HSE06 predicts that TaW6Al [R-3m] has a calculated electronic band gap of 0.0 eV. Experiment gives Cu3Sn (phase not stated) a band gap of 0 eV (a metal, no gap). HSEsol predicts that γ-Cu3Sn [Fm-3m] has a calculated electronic band gap of 0.0 eV. MGGAC predicts that W2Mo2CrN5 [P3m1, no. 156] (external pressure of 5 GPa) has a calculated electronic band gap of 0.0 eV. r²SCAN predicts that TiNbNiSi3 [Amm2, no. 38] has a calculated electronic band gap of 0.0 eV. HSEsol gives Sr2AuAl [Amm2] a calculated electronic band gap of 0.0 eV. HSE06 predicts that Ta3CrW2C3 [P3m1, no. 156] (using the Ta3NbW2C3 cell parameters) has a calculated electronic band gap of 0.0 eV. r²SCANh gives CF4 [Cmc2_1, no. 36] (external pressure of 2 GPa) a calculated electronic band gap of 11.8 eV. HSEsol predicts that Ta2GaC [P6_3/mmc, no. 194] (external pressure of 15 GPa) has a calculated electronic band gap of 0.0 eV. HSE06 gives KNaSrCaCl6 [R3, no. 146] a calculated electronic band gap of 6.7 eV. PBEsol gives Sc4SbTe4 [C2/m, no. 12] (-2% [001] uniaxial strain) a calculated electronic band gap of 0.0 eV. r²SCAN+D3(BJ) predicts that W2S2SeTe [P3m1, no. 156] (-2% (0001) biaxial strain) has a calculated electronic band gap of 0.9 eV. HSE06 predicts that Y4BiSb3 [Cmmm, no. 65] has a calculated electronic band gap of 0.0 eV.